At the r²SCAN level, LiPd2Sn (Fm-3m) shows a mean density of states in a window of roughly ±0.2 eV centred on E_F of 0.375 states/eV per atom, an average v_F of 9.269 10⁵ m/s, a G_H of 25.73 GPa, a Young's modulus (Voigt–Reuss–Hill average) of 72.00 GPa, an elastic modulus C11 of 127.6 GPa and an elastic modulus C12 of 115.1 GPa.
At the DFT-LDA level, CdPbSe2 (P4mm) (at a pressure of 2 GPa) shows a mean density of states in a window of roughly ±0.2 eV centred on E_F of 0.193 states/eV per atom and an average v_F of 4.899 10⁵ m/s.
According to GGA-PBE, Sn2GeSi (R3m) has a mean density of states in a window of roughly ±0.2 eV centred on E_F of 0.187 states/eV per atom.
According to r²SCAN, La2AgAl (P4/mmm) (at 6 GPa) (remark: doubtful: the average over energy may be far from the value at the Fermi level itself, and can even change the other way) has a mean density of states in a window of roughly ±0.2 eV centred on E_F of 0.750 states/eV per atom.
At the GGA-PBE level, Ir2PtNiGe4 (Pm) shows a mean density of states in a window of roughly ±0.2 eV centred on E_F of 0.214 states/eV per atom.
According to GGA-PBE, a 2D form of VNBr (lattice fixed to that of NbNBr) has a mean density of states in a window of roughly ±0.2 eV centred on E_F of 1.186 states/eV per atom, a spin polarization near E_F of 100 % and a highest spin magnetic moment among all atomic sites of 1.182 μ_B.
At the vdW-DF2 level, Sr2CuWS6 (Fm-3m) shows a mean density of states in a window of roughly ±0.2 eV centred on E_F of 0.503 states/eV per atom.
At the r²SCAN level, WN (P6_3mc) shows a mean density of states in a window of roughly ±0.2 eV centred on E_F of 0.665 states/eV per atom and an average v_F of 4.059 10⁵ m/s.
According to GGA-PBE, La2RuAlO6 (P4/mmm) has a mean density of states in a window of roughly ±0.2 eV centred on E_F of 0.353 states/eV per atom.
At the DFT-LDA level, In2NAs (P3m1) shows a mean density of states in a window of roughly ±0.2 eV centred on E_F of 0.186 states/eV per atom and an average v_F of 3.905 10⁵ m/s.
According to GGA-PBE, NbW2Mo (Pm) (uniaxial strain ε = -0.75% along [100]) has a mean density of states in a window of roughly ±0.2 eV centred on E_F of 0.428 states/eV per atom, an average v_F of 7.472 10⁵ m/s, an energy relative to the unstrained structure of 0.748 meV/atom and a uniaxial stress σ (positive in tension) of -2.042 GPa.
At the MS2 level, GeSiCSn (Pmm2) shows a mean density of states in a window of roughly ±0.2 eV centred on E_F of 0.326 states/eV per atom and an average v_F of 7.692 10⁵ m/s.